Simulation summary

- YPt3P [P4mm], -2% (001) biaxial strain: LDA (VWN) average DOS within approximately ±0.2 eV of the Fermi level 0.394 states/eV per atom
- ScCdNi4 [F-43m]: DFT-LDA average DOS within approximately ±0.2 eV of the Fermi level 0.643 states/eV per atom
- HfTiSi [P4/nmm]: r2SCAN meta-GGA average DOS within approximately ±0.2 eV of the Fermi level 0.778 states/eV per atom, direction-averaged Drude plasma frequency 3.942 eV, ab-plane unscreened plasma frequency 4.339 eV, ωp ∥ c 2.993 eV, ρ × λ (directional average) 11.90 10⁻¹⁶ Ω m², product of resistivity and electron mean free path in the ab plane 9.725 10⁻¹⁶ Ω m²
- MoRu3Si4 [R3]: HSE06 hybrid DFT average DOS within approximately ±0.2 eV of the Fermi level 0.391 states/eV per atom, Hill-averaged shear modulus GH 99.00 GPa, Young's modulus (Voigt–Reuss–Hill average) 260.7 GPa, elastic stiffness coefficient c11 419.1 GPa, elastic stiffness coefficient c12 158.7 GPa, elastic stiffness coefficient c13 126.1 GPa
- Ga4In [C2/m]: HSE06 hybrid DFT average DOS within approximately ±0.2 eV of the Fermi level 0.283 states/eV per atom
- BaIrRhB2 [I-4m2]: LAK average DOS within approximately ±0.2 eV of the Fermi level 0.211 states/eV per atom
- MgZnSn [P6_3/mmc]: r²SCAN-L (remark: doubtful) average DOS within approximately ±0.2 eV of the Fermi level 0.325 states/eV per atom
- SrZrPd2 [P4/mmm], -1.5% biaxial strain in the (001) plane, other dimensions held: rev-vdW-DF2 average DOS within approximately ±0.2 eV of the Fermi level 0.669 states/eV per atom, energy relative to the unstrained structure 6.081 meV per atom, average in-plane stress (tensile positive) -2.983 GPa
- RuIrAu2 [I-4m2]: OFR2 average DOS within approximately ±0.2 eV of the Fermi level 1.210 states/eV per atom, avg. Fermi velocity vF 2.676 10⁵ m/s
- CuSc2O [R3m], -3% (0001) biaxial strain: r²SCAN+rVV10 average DOS within approximately ±0.2 eV of the Fermi level 0.718 states/eV per atom, avg. Fermi velocity vF 2.334 10⁵ m/s, energy relative to the unstrained structure 18.68 meV per atom, average in-plane stress (tensile positive) -7.165 GPa
- niobium(IV) sulfide (NbS2) [R-3m], -1.5% (0001) biaxial strain: optB88-vdW average DOS within approximately ±0.2 eV of the Fermi level 0.590 states/eV per atom, avg. Fermi velocity vF 4.348 10⁵ m/s, energy relative to the unstrained structure 4.986 meV per atom, average in-plane stress (tensile positive) -2.823 GPa
- Pt3In4 [R-3m], on the lattice of Rh3In4: HSE06 hybrid DFT average DOS within approximately ±0.2 eV of the Fermi level 0.309 states/eV per atom